With PET-OMAD-S (machine-learned potential), we obtain for MgB [P63/mmc] an average volume per atom of 12.8 Å³/atom.